| compound | symmetry | case | theory | remark | valence band maximum below the vacuum level [eV] |
|---|---|---|---|---|---|
| Bi3InS6 | P21/m | (010) facet, 6.0 Å film | HSEsol | - | 6.2 |
| AgBiSF2 | Cmcm | (100) facet, 7.6 Å film | HISS+SOC | - | 7.3 |
| zinc silicate (Zn2SiO4) | I-42m | (100) facet, 4.7 Å film | HSE06 | - | 8.8 |
| CdHg2SeTe2 | Imm2 | (100) facet, 9.0 Å film | HSE06 | - | 5.6 |
| CdZnS2 | Cm | (010) surface, 9.8 Å film | BEEF-vdW | - | 6.3 |
| Cu2ZrS3 | - | two-dimensional crystal | r2SCAN | - | 5.5 |
| Al2MnWO8 | Cmmm | (100) facet, 9.3 Å film | HISS | doubtful: the result may owe much to the strain of another method's geometry | 7.0 |
| MgZn4S4Te | R3m | (11-20) facet, 3.9 Å film | r2SCAN | - | 6.2 |